Simulation summary

r2SCAN+rVV10 predicts that Cs2In2Tl in I4/mmm has an elastic shear modulus of 14 GPa and a Young's modulus (Y) of 33 GPa.
DFT-HSE06 predicts that Ag2Br6Tc in P-31m has a calculated minimum vertical gap between the valence and conduction bands of 1.94 eV.